First-principles data

PBEsol run on Mn5Si (P-62m), (10-10) surface, 11.0 Å film (remark: doubtful) finished: mean distance to the nearest neighbour = 2.370 Å, distance between the film's outermost nuclei = 9.907 Å, shortest distance between two atoms = 2.275 Å
PBEsol run on CrIr2Zn (P4/mmm, tetragonal), (110) surface plane, 5.8 Å slab (remark: doubtful) finished: mean distance to the nearest neighbour = 2.537 Å, distance between the film's outermost nuclei = 4.338 Å, shortest distance between two atoms = 2.449 Å
r²SCAN run on Ca6GaAl (I4/mmm), (100) surface, 7.9 Å film finished: mean distance to the nearest neighbour = 3.332 Å, distance between the film's outermost nuclei = 5.447 Å, shortest distance between two atoms = 3.121 Å
r²SCAN run on Nb4NiP (P4/mcc, tetragonal), (101) surface plane, 7.7 Å slab finished: mean distance to the nearest neighbour = 2.518 Å, distance between the film's outermost nuclei = 6.385 Å, shortest distance between two atoms = 2.410 Å
r²SCAN run on Ni2Cu2Al3 (R3m), (11-20) surface, 6.7 Å film finished: mean distance to the nearest neighbour = 2.408 Å, distance between the film's outermost nuclei = 5.713 Å, shortest distance between two atoms = 2.304 Å
HSE06 run on ordered Cs0.5Rb0.5InO (Cm, monoclinic), (010) surface plane, 3.6 Å slab finished: mean distance to the nearest neighbour = 2.322 Å, distance between the film's outermost nuclei = 6.195 Å, shortest distance between two atoms = 2.110 Å
PBEsol run on Sn4SbP2 (R-3m, rhombohedral), (10-11) surface plane, 3.5 Å slab finished: mean distance to the nearest neighbour = 2.595 Å, distance between the film's outermost nuclei = 3.568 Å, shortest distance between two atoms = 2.532 Å
PBEsol run on AuSn4, (001)-oriented film, about 10 Å thick, with antimony in place of the outermost tin finished: mean distance to the nearest neighbour = 2.791 Å, height between the outermost atoms = 8.586 Å, distance from a replaced site to the nearest atom of the rest of the film = 2.721 Å
PBEsol run on Ba3Pd3Cu, (001)-oriented film, thickness ≈ 15 Å, indices referred to the ordered cell, Au substituted for the outermost Pd finished: mean distance to the nearest neighbour = 2.858 Å, height between the outermost atoms = 12.68 Å, distance from a replaced site to the nearest atom of the rest of the film = 2.811 Å
PBEsol run on LaIrGe, (001)-oriented film, thickness ≈ 10 Å, indices referred to the ordered cell, Y substituted for the outermost La finished: mean distance to the nearest neighbour = 2.530 Å, height between the outermost atoms = 8.294 Å, distance from a replaced site to the nearest atom of the rest of the film = 2.757 Å
r²SCAN+D3(BJ) run on CuRuBr6 (C2/m, monoclinic), 2D form, 2-layer-thick film finished: mean distance to the nearest neighbour = 2.417 Å, height between the outermost atoms = 8.842 Å, mean spacing of the layers = 5.475 Å
r²SCAN run on TaW3Si8 (C2/m, monoclinic), (001) surface plane, 4.0 Å slab finished: mean distance to the nearest neighbour = 2.511 Å, distance between the film's outermost nuclei = 2.469 Å, shortest distance between two atoms = 2.469 Å
r²SCAN run on MoAl (Fd-3m), (110) surface, 4.4 Å film finished: mean distance to the nearest neighbour = 2.554 Å, distance between the film's outermost nuclei = 2.316 Å, shortest distance between two atoms = 2.456 Å
r²SCAN run on Ti3SiO (Cmcm), (110) surface, 9.0 Å film finished: mean distance to the nearest neighbour = 2.144 Å, distance between the film's outermost nuclei = 7.992 Å, shortest distance between two atoms = 1.995 Å
r²SCAN run on CuAuSn (I4/mmm, tetragonal), (100) surface plane, 8.2 Å slab finished: mean distance to the nearest neighbour = 2.641 Å, distance between the film's outermost nuclei = 6.300 Å, shortest distance between two atoms = 2.590 Å
r²SCAN run on Hf2GaN (R-3m, rhombohedral), (11-20) surface plane, 9.5 Å slab finished: mean distance to the nearest neighbour = 2.332 Å, distance between the film's outermost nuclei = 7.925 Å, shortest distance between two atoms = 2.115 Å
r²SCAN run on Mg2YAu (Cmcm, orthorhombic), (010) surface plane, 15.2 Å slab finished: mean distance to the nearest neighbour = 2.818 Å, distance between the film's outermost nuclei = 13.86 Å, shortest distance between two atoms = 2.747 Å
r²SCAN run on VCuAl (P4/nmm, tetragonal), (001) surface plane, 8.4 Å slab finished: mean distance to the nearest neighbour = 2.469 Å, distance between the film's outermost nuclei = 6.809 Å, shortest distance between two atoms = 2.442 Å
r²SCAN run on MnAu4Ag (P4/mmm), (101) surface, 9.4 Å film (remark: not the ground state) finished: mean distance to the nearest neighbour = 2.769 Å, distance between the film's outermost nuclei = 8.325 Å, shortest distance between two atoms = 2.647 Å
PBEsol run on LaSb, (110)-oriented film, about 15 Å thick, with yttrium in place of the outermost lanthanum finished: mean distance to the nearest neighbour = 3.286 Å, height between the outermost atoms = 11.76 Å, distance from a replaced site to the nearest atom of the rest of the film = 3.141 Å
r²SCAN+D3(BJ) run on Hf2STe3 (C2/m), sheet, 1 layer finished: mean distance to the nearest neighbour = 2.702 Å, height between the outermost atoms = 3.950 Å, lattice constant a = 3.900 Å, lattice constant b = 13.41 Å
r²SCAN run on La2Cu2O5 (Pbam, orthorhombic), (010) surface plane, 5.2 Å slab finished: mean distance to the nearest neighbour = 2.000 Å, distance between the film's outermost nuclei = 4.137 Å, shortest distance between two atoms = 1.891 Å
r²SCAN run on Ir5InAl4 (P4/mmm), (110) surface, 8.4 Å film finished: mean distance to the nearest neighbour = 2.561 Å, distance between the film's outermost nuclei = 7.027 Å, shortest distance between two atoms = 2.493 Å
r²SCAN run on Ni5CuAl4 (P4/mmm), (110) surface, 4.1 Å film finished: mean distance to the nearest neighbour = 2.415 Å, distance between the film's outermost nuclei = 2.330 Å, shortest distance between two atoms = 2.376 Å